Calculated properties

| Crystal | Case | Theory | Remark | Co-adsorption energy of both molecules before reaction (negative if bound) [eV] | Reaction energy (from the separated reactants to the separated products) [eV] | Reaction energy (from the separated reactants to the separated products, at the best site found) [eV] | Reaction energy (from the separated reactants to the adsorbed products, before desorption) [eV] |
|---|---|---|---|---|---|---|---|
| amorphous SiO2 surface bearing 4.1 OH per square nanometre | etch step (*O)2SiF2 + HF(g) + H2O(g) → (*O)SiF3 + *OH + H2O(g) (HF breaking the Si-O back bond, with H2O as the proton's relay), site with one Si atom initially bonded to two F (1.58, 1.58 Å) and two O (1.59, 1.61 Å), 1.45 nm² surface cell | r2SCAN+rVV10 | not checked against measurements; one patch of a glass that a learned potential made; one site of one small amorphous model; the reference surface relaxed to a lower form; the surface is metastable, as it has a lower form | -1.29 | -0.37 | -0.53 | -1.13 |